Computed values

## Al adatom on bare GaN(10$\bar{1}$0)
transition-state theory on PBEsol with r2SCAN+rVV10's prefactor results
remark: the same calculation in r2SCAN+rVV10 missed its lab check on barriers
Γ$_{hop}$ per path in the easiest direction at 25 °C: 2.2e+07 s⁻¹
Γ$_{hop}$ per path in the easiest direction at 100 °C: 2.4e+08 s⁻¹
Γ$_{hop}$ per path in the easiest direction at 250 °C: 3.8e+09 s⁻¹
Γ$_{hop}$ per path in the easiest direction at 400 °C: 1.8e+10 s⁻¹

## W monomer on a monolayer of Ta strained pseudomorphically to Mo(110)
transition-state theory on RPBE with r2SCAN+rVV10's prefactor results
remark: not checked against measurements; the added element's arrangement is assumed
Γ$_{hop}$ per path in the easiest direction at 25 °C: 130 s⁻¹
Γ$_{hop}$ per path in the easiest direction at 100 °C: 15000 s⁻¹
Γ$_{hop}$ per path in the easiest direction at 250 °C: 3.1e+06 s⁻¹
Γ$_{hop}$ per path in the easiest direction at 400 °C: 6.2e+07 s⁻¹